Calculations on PbSc2S4 (Pnma, No. 62) with r²SCAN yield a net magnetic moment of 0.0 μB per atom. With HSEsol, we obtain for Mg2Si (Fm-3m, No. 225) a net magnetic moment of 0.0 μB per atom. Calculations on Cs2Te3 (Cmc21, No. 36) with r²SCAN+rVV10 yield a net magnetic moment of 0.0 μB per atom. Calculations on La2GeTe4 (C2/m, No. 12) with r²SCAN+rVV10 yield a net magnetic moment of 0.0 μB per atom.